1. C14H8Cl2N2O4 (space group P-1, triclinic): r2SCAN+rVV10 electron density of states mass 13 m_e, effective density of conduction states at 300 K 1.2e+21 per cm³, distance to the next conduction band 0.05 eV, hole mass 4.8 m_e, hole density of states mass 5.8 m_e, effective density of valence states at 300 K 3.5e+20 per cm³
2. C13H14CuN2O6 (space group P-1, triclinic): r2SCAN+rVV10 electron density of states mass 9.9 m_e, effective density of conduction states at 300 K 7.8e+20 per cm³, distance to the next conduction band of its spin 0.03 eV, hole density of states mass 16 m_e, effective density of valence states at 300 K 1.7e+21 per cm³, distance to the next valence band of its spin 0.15 eV
3. Rb2Li4BiSb (space group Pmm2): r2SCAN+rVV10 electron density of states mass 0.22 m_e, effective density of conduction states at 300 K 2.5e+18 per cm³, distance to the next conduction band 0.78 eV, hole mass 0.41 m_e, hole density of states mass 0.95 m_e, effective density of valence states at 300 K 2.3e+19 per cm³
4. Ce2MnO2S2 (space group C2/m, monoclinic): r2SCAN electron density of states mass 1.5 m_e, effective density of conduction states at 300 K 4.5e+19 per cm³, distance to the next conduction band of its spin 0.21 eV, hole mass 36 m_e, hole density of states mass 16 m_e, effective density of valence states at 300 K 1.6e+21 per cm³
5. FrAgGeF6 (space group P312): r2SCAN electron density of states mass 0.59 m_e, effective density of conduction states at 300 K 1.1e+19 per cm³, distance to the next conduction band 3.38 eV, hole mass 48 m_e, hole density of states mass 35 m_e, effective density of valence states at 300 K 5.2e+21 per cm³
6. KNa2Sn2Br7 (space group Imm2): r2SCAN+rVV10 electron density of states mass 0.70 m_e, effective density of conduction states at 300 K 1.5e+19 per cm³, distance to the next conduction band 0.02 eV, hole mass 0.19 m_e, hole density of states mass 0.57 m_e, effective density of valence states at 300 K 1.1e+19 per cm³
7. PbSn2GeBr8 (space group P2/m, monoclinic): r2SCAN+rVV10 electron density of states mass 0.58 m_e, effective density of conduction states at 300 K 1.1e+19 per cm³, distance to the next conduction band 0.10 eV, hole mass 0.71 m_e, hole density of states mass 0.77 m_e, effective density of valence states at 300 K 1.7e+19 per cm³
8. Rb2OsBr4Cl2 (space group C2/m, monoclinic): r2SCAN+rVV10 electron density of states mass 8.1 m_e, effective density of conduction states at 300 K 5.8e+20 per cm³, distance to the next conduction band of its spin 0.00 eV, hole mass 3.9 m_e, hole density of states mass 8.1 m_e, effective density of valence states at 300 K 5.7e+20 per cm³
9. C17H12O4 (space group P-1, triclinic): r2SCAN+rVV10 electron density of states mass 7.8 m_e, effective density of conduction states at 300 K 5.5e+20 per cm³, distance to the next conduction band 0.01 eV, hole mass 3.5 m_e, hole density of states mass 4.1 m_e, effective density of valence states at 300 K 2.1e+20 per cm³
10. Dy2O2(CN2) (space group P-3m1, trigonal): r2SCAN electron density of states mass 0.75 m_e, effective density of conduction states at 300 K 1.6e+19 per cm³, distance to the next conduction band 1.18 eV, hole mass 2.9 m_e, hole density of states mass 7.7 m_e, effective density of valence states at 300 K 5.3e+20 per cm³
11. KLiPa2S6 (space group R3): r2SCAN+rVV10 electron density of states mass 26 m_e, effective density of conduction states at 300 K 3.3e+21 per cm³, distance to the next conduction band 0.00 eV, hole mass 3.0 m_e, hole density of states mass 7.1 m_e, effective density of valence states at 300 K 4.8e+20 per cm³
12. Cs2NpNb3O12 (space group R-3m, rhombohedral): r2SCAN electron density of states mass 38 m_e, effective density of conduction states at 300 K 5.8e+21 per cm³, distance to the next conduction band 0.47 eV, hole mass 2.8 m_e, hole density of states mass 7.4 m_e, effective density of valence states at 300 K 5.1e+20 per cm³
13. Na2Ba6Si4O15 (space group P21/c, monoclinic): r2SCAN electron density of states mass 0.60 m_e, effective density of conduction states at 300 K 1.2e+19 per cm³, distance to the next conduction band 0.06 eV, hole mass 2.9 m_e, hole density of states mass 3.8 m_e, effective density of valence states at 300 K 1.9e+20 per cm³
14. Na3Ac2(BO3)3 (space group Amm2, orthorhombic): r2SCAN electron density of states mass 0.53 m_e, effective density of conduction states at 300 K 9.6e+18 per cm³, distance to the next conduction band 2.44 eV, hole mass 5.2 m_e, hole density of states mass 6.2 m_e, effective density of valence states at 300 K 3.9e+20 per cm³
15. Cs3Li2I5 (space group Imm2, orthorhombic): r2SCAN+rVV10 electron density of states mass 0.59 m_e, effective density of conduction states at 300 K 1.1e+19 per cm³, distance to the next conduction band 0.09 eV, hole mass 1.6 m_e, hole density of states mass 1.5 m_e, effective density of valence states at 300 K 4.5e+19 per cm³
16. Rb3AuI2 (space group Immm, orthorhombic): r2SCAN+rVV10 electron density of states mass 4.6 m_e, effective density of conduction states at 300 K 2.5e+20 per cm³, distance to the next conduction band 0.49 eV, hole mass 4.5 m_e, hole density of states mass 6.2 m_e, effective density of valence states at 300 K 3.8e+20 per cm³
17. LiReO4 (space group P-1, triclinic): r2SCAN electron density of states mass 13 m_e, effective density of conduction states at 300 K 1.2e+21 per cm³, distance to the next conduction band 0.00 eV, hole mass 21 m_e, hole density of states mass 20 m_e, effective density of valence states at 300 K 2.2e+21 per cm³
18. Rb2AmCl6 (space group I4/m, tetragonal): r2SCAN+rVV10 electron density of states mass 11 m_e, effective density of conduction states at 300 K 8.6e+20 per cm³, distance to the next conduction band of its spin 0.00 eV, hole mass 3.2 m_e, hole density of states mass 2.8 m_e, effective density of valence states at 300 K 1.1e+20 per cm³
19. C13H17BrCl2N2OPtS (space group P-1, triclinic): r2SCAN+rVV10 electron density of states mass 8.6 m_e, effective density of conduction states at 300 K 6.4e+20 per cm³, distance to the next conduction band 0.04 eV, hole mass 14 m_e, hole density of states mass 9.6 m_e, effective density of valence states at 300 K 7.5e+20 per cm³
20. CaAu2Br8 (space group I422): r2SCAN+rVV10 electron density of states mass 1.1 m_e, effective density of conduction states at 300 K 2.9e+19 per cm³, distance to the next conduction band 0.84 eV, hole mass 2.4 m_e, hole density of states mass 5.1 m_e, effective density of valence states at 300 K 2.8e+20 per cm³
21. YAlO3 (space group Pnma): r2SCAN electron density of states mass 3.5 m_e, effective density of conduction states at 300 K 1.6e+20 per cm³, distance to the next conduction band 0.10 eV, hole mass 2.3 m_e, hole density of states mass 3.2 m_e, effective density of valence states at 300 K 1.4e+20 per cm³
22. AuSc3O6 (space group P-1, triclinic): r2SCAN electron density of states mass 2.2 m_e, effective density of conduction states at 300 K 8.5e+19 per cm³, distance to the next conduction band 2.06 eV, hole mass 2.2 m_e, hole density of states mass 2.4 m_e, effective density of valence states at 300 K 9.2e+19 per cm³
23. YAg2SbSe4 (space group P2/m, monoclinic): r2SCAN electron density of states mass 0.34 m_e, effective density of conduction states at 300 K 5e+18 per cm³, distance to the next conduction band 1.36 eV, hole mass 0.20 m_e, hole density of states mass 0.29 m_e, effective density of valence states at 300 K 4e+18 per cm³
24. Li10N3At (space group P-6m2): r2SCAN electron density of states mass 0.55 m_e, effective density of conduction states at 300 K 1e+19 per cm³, distance to the next conduction band 1.27 eV, hole mass 1.9 m_e, hole density of states mass 2.7 m_e, effective density of valence states at 300 K 1.1e+20 per cm³
25. C28H26N4NiS4 (space group P-1, triclinic): r2SCAN+rVV10 electron density of states mass 10 m_e, effective density of conduction states at 300 K 8e+20 per cm³, distance to the next conduction band 0.13 eV, hole mass 13 m_e, hole density of states mass 9.2 m_e, effective density of valence states at 300 K 7e+20 per cm³
26. Tc3Se4I (space group P21/c): r2SCAN+rVV10 electron density of states mass 1.9 m_e, effective density of conduction states at 300 K 6.5e+19 per cm³, distance to the next conduction band 0.09 eV, hole mass 1.1 m_e, hole density of states mass 1.6 m_e, effective density of valence states at 300 K 5.3e+19 per cm³
27. C13H12N4O4 (space group P21, monoclinic): r2SCAN+rVV10 electron density of states mass 12 m_e, effective density of conduction states at 300 K 1.1e+21 per cm³, distance to the next conduction band 0.00 eV, hole mass 4.8 m_e, hole density of states mass 4.5 m_e, effective density of valence states at 300 K 2.4e+20 per cm³
28. RbLiMgBr4 (space group P21/m, monoclinic): r2SCAN+rVV10 electron density of states mass 0.36 m_e, effective density of conduction states at 300 K 5.4e+18 per cm³, distance to the next conduction band 1.24 eV, hole mass 1.6 m_e, hole density of states mass 3.2 m_e, effective density of valence states at 300 K 1.5e+20 per cm³
29. CdTe (space group P63/m, hexagonal): r2SCAN+rVV10 electron density of states mass 0.15 m_e, effective density of conduction states at 300 K 1.4e+18 per cm³, distance to the next conduction band 0.76 eV, hole mass 0.51 m_e, hole density of states mass 0.79 m_e, effective density of valence states at 300 K 1.8e+19 per cm³ [lab value: CdTe (zincblende, F-43m): hole mass = 0.66 m_e (77 K)]
30. FrLiCdSe2 (space group I-4m2): r2SCAN+rVV10 electron density of states mass 0.19 m_e, effective density of conduction states at 300 K 2.1e+18 per cm³, distance to the next conduction band 1.68 eV, hole mass 1.4 m_e, hole density of states mass 1.5 m_e, effective density of valence states at 300 K 4.7e+19 per cm³
31. HgCd2Te2Se (space group Cmc21, orthorhombic): r2SCAN+rVV10 electron density of states mass 0.061 m_e, effective density of conduction states at 300 K 3.8e+17 per cm³, distance to the next conduction band 1.07 eV, hole mass 0.79 m_e, hole density of states mass 0.93 m_e, effective density of valence states at 300 K 2.3e+19 per cm³
32. Tb2CuB8O16 (space group P21/c): r2SCAN electron density of states mass 21 m_e, effective density of conduction states at 300 K 2.5e+21 per cm³, distance to the next conduction band of its spin 0.00 eV, distance to the conduction bottom of the other spin 3.03 eV, hole mass 10 m_e, hole density of states mass 5.1 m_e